Simulation summary

formula	symmetry	method	density of states within about 0.4 eV of the Fermi level [states/eV per atom]
Hf₂Ge	I4/mcm, No. 140	TPSS	0.394